Simulation summary

According to RPBE, the Sc-doped (112̄1)[11̄00] symmetric tilt GB in hcp Ru (one impurity atom per 0.84 nm²) (remark: the same calculation in r2SCAN missed its lab check) has a lowest segregation energy, referenced to a substitutional site in bulk Ru (negative values favour segregation) of -0.54 eV.